Simulation summary

trigonal InGa5P6 [P3m1], Al at the Ga position (site 3 of 5), site fraction 1/15 / PET-OMat-S (machine-learned potential) / substitutional energy: -0.43 eV
alpha-Si3N4 [P31c], C substituting for N (site 4 of 4), 1 in 16 / DFT (r2SCAN) (remark: doubtful) / substitutional energy: 3.87 eV
cubic Mg3NH3 [Pm-3m], Li at the Mg position, site fraction 1/12 / DFT (PBE) (remark: doubtful: it includes the strain energy of another functional's geometry) / substitutional energy: 1.77 eV
rhombohedral ordered Ga0.2Al0.8N [R3m], Sn at the Ga position, site fraction 1/4 / DFT (PBE) (remark: doubtful: it includes the strain energy of another functional's geometry) / substitutional energy: 3.85 eV
K3TaO8 [I-42m], Na substituting for K (8-fold site), 1 in 6 / DFT (PBE) / substitutional energy: 0.68 eV
monoclinic ordered In0.25Ga0.25Al0.5N [Cm], Ge at the Al position (site 2 of 4), site fraction 1/8 / DFT (PBEsol) / substitutional energy: 3.68 eV
tetragonal Li2Fe2CS [P4mm], N at the C position, site fraction 1/4 / DFT (PBEsol) / substitutional energy: -0.88 eV
hafnium indium carbide MAX phase, P at the C position, site fraction 1/8 / DFT (LDA) / substitutional energy: 0.58 eV